Simulation summary

compound  symmetry  case  method  remark  result
NaLi2F3  I4/mmm  -  DFT (LDA)  -  reciprocal of the direction-averaged inverse hole effective mass 1.800 mₑ
Zr2TiTe6  P-3m1  -  r2SCAN+D3(BJ)  -  lowest zone-centre optic mode frequency (negative when imaginary) 22.07 cm-1
Nb4As3P  C2  -  DFT (LDA)  -  bulk modulus B0 192 GPa
NaHf2N3  P-3m1  -  vdW-DF3-opt2  -  volume per atom 12.6 Å^3/atom
Hg2Zn2S3Te  P3m1  -  PET-OMAD-S (machine-learned potential)  -  elastic stiffness constant C44 16.48 GPa; ν (Hill average) 0.358; aggregate compressional wave velocity VP 3.468 km/s; polycrystalline transverse sound velocity 1.630 km/s; θD from elastic constants 189.2 K
MgSnPbTe3  Imm2  -  r2SCAN+SOC  -  volume per atom 31.4 Å^3/atom
Ba4BiCl5  Immm  -  vdW-DF-C09  -  ΔEf -2.43 eV atom⁻¹
TiFe4Pd  F-43m  -  DFT-r2SCAN  doubtful  volume per atom 13.2 Å^3/atom
KLi2F3  Immm  ε_biax = +1.6% in the (010) plane  rSCAN  -  computed minimum direct band gap 7.887 eV
BaSrOsH6  F-43m  -  DFT-HSE06  -  ΔEf -0.65 eV atom⁻¹
TaIrRhAl  I-4m2  -  vdW-DF3-opt2  -  volume per atom 14.9 Å^3/atom
Al2In2PAsSb2  Cm  -0.5% strain applied along the [100] axis  HISS  -  computed minimum direct band gap 0.814 eV; strain energy 0.238 meV per atom; longitudinal stress in uniaxial tension (+) or compression (−) -0.554 GPa
Ti2N  P-3m1  -  DFT-HSE06  without LO-TO splitting  highest-frequency Γ mode without LO–TO splitting 585 cm-1
LaCuZnGa2  I-4m2  -  AM05  -  ΔEf -0.50 eV atom⁻¹
In2Al3Sb4As  R3m  -  DFT-r2SCAN  doubtful: the gap is so narrow that the bands may be inverted  reciprocal of the direction-averaged inverse hole effective mass 0.138 mₑ
InAlPAs  Pmm2  +1% biaxial strain in the (001) plane  M06-SX  -  computed E_gap 1.92 eV